Computed values

compound & space group & functional & result \\
\hline
monoclinic Ti$_{2}$TaTe$_{6}$ & C2/m & r2SCAN+rVV10 & unscreened plasma energy of free electrons 3.06 eV; least unscreened plasma energy over polarisations 1.19 eV; lowest plasmon 17.88 eV; sunlight absorbed by an opaque piece 56 %; daylight through a 10 nm film 50 %; width of hyperbolic range 0.00 eV \\
rhombohedral LaPdAuZn & R3m & r2SCAN & unscreened plasma energy of free electrons 4.95 eV; least unscreened plasma energy over polarisations 3.62 eV; lowest plasmon 9.01 eV; plasmonic quality −ε1/ε2 at 633 nm 0.71; sunlight absorbed by an opaque piece 37 %; daylight through a 10 nm film 42 % \\
orthorhombic Ag$_{2}$Au$_{2}$Al & Cmc2$_{1}$ & r2SCAN & unscreened plasma energy of free electrons 6.24 eV; least unscreened plasma energy over polarisations 5.66 eV; plasmonic quality −ε1/ε2 at 633 nm 1.1; sunlight absorbed by an opaque piece 24 %; daylight through a 10 nm film 28 %; width of hyperbolic range 0.00 eV \\
Sr2Rh3Sn & R-3m & r2SCAN & unscreened plasma energy of free electrons 3.82 eV; least unscreened plasma energy over polarisations 3.47 eV; lowest plasmon 10.92 eV; plasmonic quality −ε1/ε2 at 633 nm 0.31; sunlight absorbed by an opaque piece 41 %; daylight through a 10 nm film 28 % \\
Mg5CuAg6 & Immm & r2SCAN & unscreened plasma energy of free electrons 7.51 eV; least unscreened plasma energy over polarisations 7.09 eV; lowest plasmon 8.11 eV; plasmonic quality −ε1/ε2 at 633 nm 1.3; sunlight absorbed by an opaque piece 17 %; daylight through a 10 nm film 30 % \\
tetragonal Mg$_{2}$Rh & I4/mmm & r2SCAN & unscreened plasma energy of free electrons 5.56 eV; least unscreened plasma energy over polarisations 5.07 eV; lowest plasmon 10.97 eV; plasmonic quality −ε1/ε2 at 633 nm 0.41; sunlight absorbed by an opaque piece 41 %; daylight through a 10 nm film 36 % \\
YRh2Si & Cmcm & r2SCAN & unscreened plasma energy of free electrons 3.56 eV; least unscreened plasma energy over polarisations 2.95 eV; lowest plasmon 13.86 eV; plasmonic quality −ε1/ε2 at 633 nm 0.07; sunlight absorbed by an opaque piece 42 %; daylight through a 10 nm film 22 % \\
Mg5Pd4Pt & P4/mmm & r2SCAN & unscreened plasma energy of free electrons 6.81 eV; least unscreened plasma energy over polarisations 5.28 eV; lowest plasmon 14.96 eV; plasmonic quality −ε1/ε2 at 633 nm 0.97; sunlight absorbed by an opaque piece 25 %; daylight through a 10 nm film 38 % \\
orthorhombic TaNb$_{6}$Ir & Cmmm & r2SCAN & unscreened plasma energy of free electrons 6.08 eV; least unscreened plasma energy over polarisations 5.56 eV; lowest plasmon 12.41 eV; plasmonic quality −ε1/ε2 at 633 nm 0.35; sunlight absorbed by an opaque piece 30 %; daylight through a 10 nm film 16 % \\
tetragonal BaPtIn$_{2}$Ge & I4mm & r2SCAN & unscreened plasma energy of free electrons 4.91 eV; least unscreened plasma energy over polarisations 4.79 eV; lowest plasmon 11.73 eV; sunlight absorbed by an opaque piece 43 %; daylight through a 10 nm film 23 %; width of hyperbolic range 0.00 eV \\
orthorhombic LuSc$_{2}$Pd$_{4}$Si$_{4}$ & Immm & r2SCAN & unscreened plasma energy of free electrons 3.14 eV; least unscreened plasma energy over polarisations 2.41 eV; lowest plasmon 17.10 eV; sunlight absorbed by an opaque piece 51 %; daylight through a 10 nm film 25 %; width of hyperbolic range 0.00 eV \\
tetragonal HfTiNbPd & P4mm & r2SCAN & unscreened plasma energy of free electrons 5.10 eV; least unscreened plasma energy over polarisations 3.95 eV; lowest plasmon 12.64 eV; plasmonic quality −ε1/ε2 at 633 nm 0.39; sunlight absorbed by an opaque piece 36 %; daylight through a 10 nm film 24 % \\
monoclinic CaAu$_{2}$Ga$_{3}$ & C2/m & r2SCAN & unscreened plasma energy of free electrons 4.66 eV; least unscreened plasma energy over polarisations 3.48 eV; lowest plasmon 12.81 eV; plasmonic quality −ε1/ε2 at 633 nm 0.38; sunlight absorbed by an opaque piece 31 %; daylight through a 10 nm film 20 % \\
rhombohedral La$_{2}$AuAl$_{6}$Ge$_{4}$ & R$\bar{3}$m & r2SCAN & unscreened plasma energy of free electrons 3.63 eV; least unscreened plasma energy over polarisations 1.48 eV; lowest plasmon 14.49 eV; sunlight absorbed by an opaque piece 52 %; daylight through a 10 nm film 25 %; width of hyperbolic range 0.23 eV \\
CsCl-type PrMg & - & r2SCAN & unscreened plasma energy of free electrons 3.48 eV; lowest plasmon 10.90 eV; plasmonic quality −ε1/ε2 at 633 nm 0.27; sunlight absorbed by an opaque piece 41 %; daylight through a 10 nm film 25 %; mean interband ε2 from 800 to 2500 nm 29 \\
orthorhombic V$_{3}$Ru & Immm & r2SCAN & unscreened plasma energy of free electrons 5.63 eV; least unscreened plasma energy over polarisations 5.33 eV; lowest plasmon 10.54 eV; sunlight absorbed by an opaque piece 36 %; daylight through a 10 nm film 13 %; width of hyperbolic range 0.00 eV \\
V6Mo5As & Immm & r2SCAN & unscreened plasma energy of free electrons 3.45 eV; least unscreened plasma energy over polarisations 3.19 eV; lowest plasmon 12.74 eV; sunlight absorbed by an opaque piece 36 %; daylight through a 10 nm film 14 %; width of hyperbolic range 0.00 eV \\
tetragonal Ag$_{2}$Zn$_{5}$Ga & I4mm & r2SCAN & unscreened plasma energy of free electrons 7.47 eV; least unscreened plasma energy over polarisations 6.17 eV; lowest plasmon 12.26 eV; plasmonic quality −ε1/ε2 at 633 nm 1.3; sunlight absorbed by an opaque piece 18 %; daylight through a 10 nm film 14 % \\
SrGaF6 & R-3m & r2SCAN & unscreened plasma energy of free electrons 1.14 eV; least unscreened plasma energy over polarisations 0.32 eV; lowest plasmon 1.93 eV; width of clear window above plasmon 7.66 eV; sunlight absorbed by an opaque piece 81 %; daylight through a 10 nm film 99 % \\
monoclinic La$_{4}$Sb$_{3}$N$_{2}$ & C2/m & r2SCAN+rVV10 & unscreened plasma energy of free electrons 1.89 eV; least unscreened plasma energy over polarisations 1.14 eV; lowest plasmon 12.01 eV; sunlight absorbed by an opaque piece 68 %; daylight through a 10 nm film 49 %; width of hyperbolic range 0.18 eV \\
orthorhombic Sr$_{2}$RhAuAl$_{4}$ & Amm2 & r2SCAN & unscreened plasma energy of free electrons 3.85 eV; least unscreened plasma energy over polarisations 3.17 eV; lowest plasmon 12.70 eV; plasmonic quality −ε1/ε2 at 633 nm 0.51; sunlight absorbed by an opaque piece 42 %; daylight through a 10 nm film 45 % \\
rhombohedral Zr$_{2}$Mn$_{3}$Ni & R$\bar{3}$m & r2SCAN & unscreened plasma energy of free electrons 3.27 eV; least unscreened plasma energy over polarisations 3.12 eV; lowest plasmon 16.34 eV; sunlight absorbed by an opaque piece 42 %; daylight through a 10 nm film 20 %; width of hyperbolic range 0.00 eV \\
orthorhombic ZrNbSi & Pnma & r2SCAN & unscreened plasma energy of free electrons 3.01 eV; least unscreened plasma energy over polarisations 2.57 eV; lowest plasmon 18.59 eV; sunlight absorbed by an opaque piece 44 %; daylight through a 10 nm film 22 %; width of hyperbolic range 0.00 eV \\
tetragonal Sr$_{2}$MgGeN & P4/mmm & r2SCAN & unscreened plasma energy of free electrons 2.77 eV; least unscreened plasma energy over polarisations 1.61 eV; lowest plasmon 9.99 eV; sunlight absorbed by an opaque piece 61 %; daylight through a 10 nm film 43 %; width of hyperbolic range 0.55 eV \\
monoclinic TaNiAu & C2/m & r2SCAN & unscreened plasma energy of free electrons 3.98 eV; least unscreened plasma energy over polarisations 2.88 eV; lowest plasmon 13.77 eV; sunlight absorbed by an opaque piece 46 %; daylight through a 10 nm film 18 %; width of hyperbolic range 0.00 eV \\
tetragonal La$_{2}$Rh$_{3}$PdSn$_{4}$ & P$\bar{4}$m2 & r2SCAN & unscreened plasma energy of free electrons 3.99 eV; least unscreened plasma energy over polarisations 2.50 eV; lowest plasmon 13.19 eV; plasmonic quality −ε1/ε2 at 633 nm 0.06; sunlight absorbed by an opaque piece 42 %; daylight through a 10 nm film 37 % \\
Ca2Pt7AlP3 & I-4m2 & r2SCAN & unscreened plasma energy of free electrons 2.47 eV; least unscreened plasma energy over polarisations 0.99 eV; lowest plasmon 16.03 eV; sunlight absorbed by an opaque piece 44 %; daylight through a 10 nm film 24 %; width of hyperbolic range 0.00 eV \\
orthorhombic GaSn & Pmmn & r2SCAN & unscreened plasma energy of free electrons 8.61 eV; least unscreened plasma energy over polarisations 5.44 eV; lowest plasmon 13.40 eV; plasmonic quality −ε1/ε2 at 633 nm 1.0; sunlight absorbed by an opaque piece 18 %; daylight through a 10 nm film 8 % \\
tetragonal YNbPt$_{6}$ & P4/mmm & r2SCAN & unscreened plasma energy of free electrons 1.94 eV; least unscreened plasma energy over polarisations 1.76 eV; lowest plasmon 12.88 eV; sunlight absorbed by an opaque piece 42 %; daylight through a 10 nm film 9 %; width of hyperbolic range 0.00 eV \\
SrMg3In & P21/m & r2SCAN & unscreened plasma energy of free electrons 3.63 eV; least unscreened plasma energy over polarisations 3.00 eV; lowest plasmon 10.30 eV; plasmonic quality −ε1/ε2 at 633 nm 0.31; sunlight absorbed by an opaque piece 34 %; daylight through a 10 nm film 20 % \\
orthorhombic Nb$_{2}$PtAu & Cmmm & r2SCAN & unscreened plasma energy of free electrons 6.00 eV; least unscreened plasma energy over polarisations 5.46 eV; lowest plasmon 13.39 eV; plasmonic quality −ε1/ε2 at 633 nm 0.44; sunlight absorbed by an opaque piece 35 %; daylight through a 10 nm film 22 % \\
hexagonal Y$_{3}$Mg$_{3}$Ir$_{2}$Zn & P$\bar{6}$2m & r2SCAN & unscreened plasma energy of free electrons 3.59 eV; least unscreened plasma energy over polarisations 2.78 eV; lowest plasmon 13.49 eV; plasmonic quality −ε1/ε2 at 633 nm 0.38; sunlight absorbed by an opaque piece 36 %; daylight through a 10 nm film 23 % \\